| Crystal | Space group | Functional | Remark | Result | measured |
|---|---|---|---|---|---|
| orthorhombic strontium cadmium germanide (SrCdGe) | Pnma, no. 62 | r²SCAN | - | net magnetic moment 0.0 μB per atom | - |
| orthorhombic Tb-V-Fe compound TbV$_{2}$Fe$_{10}$ | Immm, no. 71 | r²SCAN | 4f moments left out | largest atomic moment 2.87 μB; magnetisation 1.32 T; size of the spin polarisation at Fermi level 23 % | TbV2Fe10 (ThMn12 type, I4/mmm): saturation moment per atom = 0.609 μB (4.2 K) |
| orthorhombic cesium lanthanum silver sulfide (CsLa$_{2}$AgS$_{4}$) | Cmcm, no. 63 | r²SCAN+rVV10 | - | net magnetic moment 0.0 μB per atom | - |
| trigonal InSiO$_{3}$ | P$\bar{3}$1m, no. 162 | r²SCAN | - | net magnetic moment 0.0 μB per atom | - |